DFT results

PBEsol+DMFT gives CaScNi2As2 (calcium scandium nickel arsenide) in P-3m1, trigonal (same cell size and shape as CaYNi2As2) a largest lasting moment of a d shell in the paramagnet of 0.079 μB, a largest instantaneous moment of a d shell of 0.950 μB and a mass enhancement of the quasiparticles of 1.287.
PBEsol+DMFT gives MnTe (manganese telluride) in Cmc21, orthorhombic ([100] axis strained uniaxially by +0.8%) a largest lasting moment of a d shell in the paramagnet of 4.756 μB and a largest instantaneous moment of a d shell of 4.781 μB.
PBEsol+DMFT predicts that NbSnS2Se2 in P-3m1, trigonal has a largest lasting moment of a d shell in the paramagnet of 0.241 μB, a largest instantaneous moment of a d shell of 1.721 μB and a mass enhancement of the quasiparticles of 1.177.
PBEsol+DMFT predicts that the Fe-Pt-Ag-Ni compound FePtAgNi5 in P4/mmm, tetragonal has a largest lasting moment of a d shell in the paramagnet of 2.641 μB and a largest instantaneous moment of a d shell of 2.830 μB.
PBEsol+DMFT gives SnHfV2S8 (tin hafnium vanadium sulfide) in P2/m, monoclinic a largest lasting moment of a d shell in the paramagnet of 1.140 μB, a largest instantaneous moment of a d shell of 1.986 μB and a mass enhancement of the quasiparticles of 1.846.
PBEsol+DMFT predicts that the Mg-Ti-Ir compound MgTi2Ir in Fm-3m, cubic has a largest lasting moment of a d shell in the paramagnet of 0.252 μB, a largest instantaneous moment of a d shell of 1.686 μB and a mass enhancement of the quasiparticles of 1.252.
PBEsol+DMFT predicts that ZnV2O6 in C2 (-1.5% biaxial strain in the (100) plane) has a largest lasting moment of a d shell in the paramagnet of 0.028 μB and a largest instantaneous moment of a d shell of 1.466 μB.
PBEsol+DMFT predicts that W3VN4 (tungsten vanadium nitride) in P3m1, trigonal has a largest lasting moment of a d shell in the paramagnet of 0.396 μB, a largest instantaneous moment of a d shell of 1.741 μB and a mass enhancement of the quasiparticles of 1.193.
PBEsol+DMFT gives MgLiAgTiSe4 in I-4, tetragonal a largest lasting moment of a d shell in the paramagnet of 0.000 μB and a largest instantaneous moment of a d shell of 1.478 μB.
PBEsol+DMFT gives Nb3CrC4 in Pm-3m (+2% biaxial strain in the (001) plane, other dimensions held) a largest lasting moment of a d shell in the paramagnet of 1.935 μB and a largest instantaneous moment of a d shell of 2.602 μB.
PBEsol+DMFT gives TiCu4Al in Cmmm a largest lasting moment of a d shell in the paramagnet of 0.175 μB, a largest instantaneous moment of a d shell of 1.662 μB and a mass enhancement of the quasiparticles of 1.143.
PBEsol+DMFT gives Hf2Ti2O (hafnium titanium oxide) in P4/mmm, tetragonal ([110] axis strained uniaxially by +1%) a largest lasting moment of a d shell in the paramagnet of 0.141 μB, a largest instantaneous moment of a d shell of 1.601 μB and a mass enhancement of the quasiparticles of 1.132.